DFT results

compound, symmetry, method, formation energy [eV per atom], observed
LaPt₂B, P6₂22, r²SCAN, -1.01, -
Rh6PbGeAs3, P-6m2, r²SCAN, -0.47, -
La₃Ir₄Zn₄, I4̄3m, GGA-PBE, -0.44, -
SnWO4, Cc, r²SCAN, -1.99, SnWO4 (phase not stated): formation enthalpy = -1163 kJ/mol (298 K)
CdZnSb₄, F222, r²SCAN+rVV10, -0.01, -
TlCaYSe3, Imm2, r²SCAN+rVV10, -1.77, -
sodium hydrosulfide (NaHS), R3m, r²SCAN, -0.82, "NaHS (II, R-3m): formation enthalpy = -56.5 kcal/mol, or -0.817 eV/atom"
LaMgCuSb₂, P3m1, r²SCAN, -0.75, -